DFT results

We ran DFT (r2SCAN) on orthorhombic PtSrBaH6 (Pbam, #55) and found that its electronic permittivity by r2SCAN is 6.77. When KNiSe (P63/mmc) is calculated with DFT-PBEsol, the density is 4.31 g/cm³ and the states at Fermi level is 0.79 per eV per atom. We ran DFT (r2SCAN) on monoclinic Pt2Ca2Ge (C2/c, #15) and found that its magnetic moment is 0.0 μB/atom. When trigonal BaRaPo2 (P-3m1, #164) is calculated with DFT (r2SCAN), the magnetic moment is 0.0 μB/atom. We ran r2SCAN+rVV10 on Ni3Bi2S2 (C2/m) and found that its magnetic moment is 0.0 μB/atom. We ran DFT (r2SCAN) on orthorhombic Fe4BaKAs4 (Cmmm, #65) and found that its density is 5.44 g/cm³, its energy above competing phases is 4 meV/atom, its cohesive energy is 3.84 eV/atom and its states at Fermi level is 0.40 per eV per atom. When rhombohedral manganese tribromide (R3, #146) is calculated with r2SCAN+rVV10, the largest atomic moment is 4.35 μB, the magnetisation is 0.43 T and the lead of parallel spins over the best other order is 12 meV per magnetic atom. We ran DFT (r2SCAN) on hexagonal Au2Fe6NbGe4 (P6/mmm, #191) and found that its density is 9.82 g/cm³, its energy above competing phases is 97 meV/atom, its cohesive energy is 4.39 eV/atom and its states at Fermi level is 0.35 per eV per atom. When triclinic Cr5Fe3S12 (P-1, #2) is calculated with DFT (r2SCAN), the density is 3.71 g/cm³, the energy above competing phases is 37 meV/atom, the cohesive energy is 4.17 eV/atom and the states at Fermi level is 0.02 per eV per atom. We ran r2SCAN+rVV10 on triclinic thallium perrhenate (P-1, #2) and found that its bulk modulus is 25 GPa. As measured, TlReO4 (phase not stated) has a bulk modulus of 26 GPa. When tetragonal KCaO8 (I-4c2, #120) (compare: mixture) is calculated with RPBE against the same mixture, the energy in RPBE above the mixture of its competing phases is 84 meV per atom. We ran hybrid DFT (HSE06) on trigonal ZnHfP2 (P3m1, #156) and found that its volume is 20 Å³/atom.